Simulation summary

K4BeAs2 (R-3m) by a model fitted to full electron-phonon transport (PBEsol, on bands fitted to HSE06's) => maximum n-type power factor (direction-averaged, from a model fitted to full matrix elements) 3.4 μW/(cm K²)